rVV10 predicts that Fe substituting for Ga in TlGaSSe (P-6m2) (1 in 8) (remark: doubtful: the moment doesn't fit the electron count, so bands are partly filled on this k-mesh) has a net spin magnetisation per cell of 3.222 μB and a largest on-site spin moment of 2.824 μB.
LDA predicts that O-site N (N_O) in copper indium oxide (P63/mmc) (dopant: N, 6.25%) (remark: doubtful) has a net spin magnetisation per cell of 1 μB.
r2SCAN predicts that Zn-site In (In_Zn) (next to 1 S and 3 Se) in ordered ZnS0.5Se0.5 (P3m1) (on 1 of 18 sublattice sites) (remark: doubtful: the moment doesn't fit the electron count, so bands are partly filled on this k-mesh) has a net spin magnetisation per cell of 0.744 μB and a largest on-site spin moment of 0.196 μB.
r2SCAN predicts that Te-site P (P_Te) in CaTe2 (Pa-3) (on 1 of 16 sublattice sites) has a net spin magnetisation per cell of 0.998 μB and a largest on-site spin moment of 0.260 μB.
PBE+D3(BJ) predicts that a neutral Ga-site vacancy (V_Ga) (next to 1 Ga and 3 Se) in ordered In0.5Ga0.5S0.25Se0.75 (P3m1) (32-atom simulation cell) (remark: doubtful: the moment doesn't fit the electron count, so bands are partly filled on this k-mesh) has a net spin magnetisation per cell of 0.594 μB and a largest on-site spin moment of 0.084 μB.
LDA gives Ge substituting for Sb in rhombohedral SbI3 (R-3) (under -0.5% of biaxial strain in the (0001) plane, 1 in 8) (remark: doubtful) a net spin magnetisation per cell of 0.004 μB and a largest on-site spin moment of 0.000 μB.
PBE+D4 predicts that a neutral Al antisite on the As site (Al_As) (site 3 of 4) in ordered In0.4Al0.6As0.8Sb0.2 (Cm) (30-atom simulation cell) (remark: doubtful) has a net spin magnetisation per cell of 0.220 μB and a largest on-site spin moment of 0.068 μB.
HSE03 predicts that a neutral As-site vacancy (V_As) in ordered GaP0.5As0.5 (P3m1) (36-atom simulation cell) (remark: doubtful) has a net spin magnetisation per cell of 1 μB.
r2SCAN+rVV10 predicts that Ga-site Pb (Pb_Ga) in a sheet of ordered Al0.5Ga0.5Te (dopant: Pb, 20%) has a net spin magnetisation per cell of 1 μB and a largest on-site spin moment of 0.154 μB.
PBEsol predicts that a neutral Al antisite on the P site (Al_P) in wurtzite aluminum phosphide (36-atom simulation cell) (remark: doubtful: the moment doesn't fit the electron count, so bands are partly filled on this k-mesh) has a net spin magnetisation per cell of 0.500 μB and a largest on-site spin moment of 0.052 μB.
LDA gives a neutral native Zn interstitial (Zn_i) in Zn6SSe5 (P3m1) (48-atom simulation cell) (remark: doubtful) a net spin magnetisation per cell of 0.039 μB.
LDA gives a neutral Sr-site vacancy (V_Sr) (site 2 of 2) in ordered Sr2Mg0.5Zn0.5N2 (Cmmm) (30-atom simulation cell) (remark: doubtful: the moment doesn't fit the electron count, so bands are partly filled on this k-mesh) a net spin magnetisation per cell of 1.117 μB and a largest on-site spin moment of 0.248 μB.
TPSS predicts that N-site C (C_N) in indium nitride (on 1 of 18 sublattice sites) (remark: doubtful: the moment doesn't fit the electron count, so bands are partly filled on this k-mesh) has a net spin magnetisation per cell of 0.823 μB and a largest on-site spin moment of 0.149 μB.
PBEsol predicts that Ge substituting for Al in AlBN2 (R3m) (1 in 7) (remark: doubtful) has a net spin magnetisation per cell of 0.139 μB and a largest on-site spin moment of 0.006 μB.
LDA gives Ti-site vanadium in ordered PbZr0.5Ti0.5O3 (P4mm) (on 1 of 4 sublattice sites) a net spin magnetisation per cell of 1 μB and a largest on-site spin moment of 0.951 μB.
PBEsol predicts that In-site Hg (Hg_In) in YScInN3 (P3m1) (on 1 of 4 sublattice sites) (remark: doubtful) has a net spin magnetisation per cell of 0.271 μB and a largest on-site spin moment of 0.025 μB.
PBEsol gives Li substituting for Cd in Cs4CdAsP (R3m) (1 in 4) (remark: doubtful) a net spin magnetisation per cell of 0.438 μB and a largest on-site spin moment of 0.058 μB.
PBEsol predicts that In substituting for Co in Mg2CoZnO4 (Pmm2) (1 in 4) (remark: doubtful: the moment doesn't fit the electron count, so bands are partly filled on this k-mesh) has a net spin magnetisation per cell of 2.66 μB and a largest on-site spin moment of 2.331 μB.
r2SCAN gives N-site C (C_N) (site 3 of 3) in Ga5AlN6 (P31m) (dopant: C, 5.56%) (remark: doubtful: the moment doesn't fit the electron count, so bands are partly filled on this k-mesh) a net spin magnetisation per cell of 0.867 μB and a largest on-site spin moment of 0.200 μB.
PBE predicts that Ge-site In (In_Ge) in a sheet of ordered Sn0.5Ge0.5Se2 (dopant: In, 25%) (remark: doubtful) has a net spin magnetisation per cell of 0.170 μB and a largest on-site spin moment of 0.006 μB.
PBE+D3 predicts that a neutral native Al interstitial (Al_i) in Ga3Al3As5Sb (P3m1) (36-atom simulation cell) (remark: doubtful) has a net spin magnetisation per cell of 0.151 μB and a largest on-site spin moment of 0.010 μB.
r2SCAN+D3(BJ) predicts that Br-site Se (Se_Br) in ordered CdCl1.5Br0.5 (P3m1) (on 1 of 4 sublattice sites) (remark: doubtful) has a net spin magnetisation per cell of 1 μB and a largest on-site spin moment of 0.472 μB.
PBEsol gives Cu-site Zn (Zn_Cu) in delafossite YCuO2 (R-3m) (on 1 of 7 sublattice sites) a net spin magnetisation per cell of 0.912 μB and a largest on-site spin moment of 0.091 μB.
LDA predicts that a neutral In antisite on the P site (In_P) in indium phosphide (32-atom simulation cell) (remark: doubtful: the moment doesn't fit the electron count, so bands are partly filled on this k-mesh) has a net spin magnetisation per cell of 0.827 μB and a largest on-site spin moment of 0.220 μB.
LAK predicts that Cu-site Zn (Zn_Cu) in wurtzite copper(I) iodide (P63mc) (on 1 of 18 sublattice sites) (remark: doubtful) has a net spin magnetisation per cell of 0.999 μB.
PW91 predicts that C-site B (B_C) in zinc-blende titanium carbide (on 1 of 16 sublattice sites) (remark: doubtful) has a net spin magnetisation per cell of 0.324 μB and a largest on-site spin moment of 0.125 μB.
PBE predicts that a neutral Ni antisite on the As site (Ni_As) in NiAs2O6 (P-31m) (27-atom simulation cell) has a net spin magnetisation per cell of 7.002 μB and a largest on-site spin moment of 1.674 μB.
r2SCAN gives Mg-site Li (Li_Mg) (4-fold site) in Mg2AlN2I (I-4m2) (on 1 of 10 sublattice sites) a net spin magnetisation per cell of 0.936 μB and a largest on-site spin moment of 0.125 μB.
PBE predicts that a neutral F-site vacancy (V_F) in lithium fluoride (32-atom simulation cell) has a net spin magnetisation per cell of 1 μB and a largest on-site spin moment of 0.033 μB.
WC predicts that Cd-site vanadium in ordered Mg0.5Cd0.5Te (R3m) (biaxially strained by +0.75% in the (0001) plane ({111} in cubic notation), 14.3% replaced by vanadium) has a net spin magnetisation per cell of 3 μB and a largest on-site spin moment of 2.401 μB.
r2SCAN predicts that a neutral S antisite on the Al site (S_Al) in aluminum sulfide (R-3c) (30-atom simulation cell) has a net spin magnetisation per cell of 1 μB and a largest on-site spin moment of 0.292 μB.
optB88-vdW gives a neutral Ga-site vacancy (V_Ga) in GaAl3As3Bi (R3m) (32-atom simulation cell) (remark: doubtful: the moment doesn't fit the electron count, so bands are partly filled on this k-mesh) a net spin magnetisation per cell of 0.713 μB and a largest on-site spin moment of 0.072 μB.